Calculated properties

Calculations on dhcp Al [P63/mmc, #194] (biaxially strained by +3% in the (0001) plane) with MEAM (force field) yield a strain energy per atom of 11.21 meV/atom and an average in-plane stress (tensile positive) of 3.351 GPa.
Calculations on CuPt-ordered In2PAs (biaxially strained by +3% in the (0001) plane) with PET-OMAD-S+D3(BJ) (machine-learned potential) yield a strain energy per atom of 18.37 meV/atom and an average in-plane stress (tensile positive) of 3.561 GPa.
With PET-OMat-S+D3(BJ) (machine-learned potential), we obtain for YLaCl6 [P-6, #174] ((0001)-plane biaxial strain: +3%, cell clamped out of plane) a strain energy per atom of 9.239 meV/atom and an average in-plane stress (tensile positive) of 1.847 GPa.
With MACE-MPA-0 (machine-learned potential), we obtain for tetragonal LaC2 [I4/mmm] (-0.8% uniaxial strain along [001]) a strain energy per atom of 1.223 meV/atom and a tension-positive uniaxial stress of -2.888 GPa.
With GGA-PBE, we obtain for RbKCl2 [P4/mmm] (-1.6% uniaxial strain along [001]) a strain energy per atom of 1.176 meV/atom and a tension-positive uniaxial stress of -0.696 GPa.
With GFN1-xTB (tight binding), we obtain for SnSi3C2Ge2 [Cm, #8] (biaxially strained by +1% in the (001) plane) a strain energy per atom of 1.849 meV/atom and an average in-plane stress (tensile positive) of 1.753 GPa.
With GGA-PBEsol, we obtain for Ge2SiN4 [Cc, #9] (biaxially strained by +2.4% in the (001) plane) a strain energy per atom of 16.60 meV/atom and an average in-plane stress (tensile positive) of 10.13 GPa.
With vdW-DF-cx, we obtain for MgHgS2 [R3m, #160] (biaxially strained by +1.5% in the (0001) plane) a strain energy per atom of 3.109 meV/atom and an average in-plane stress (tensile positive) of 1.354 GPa.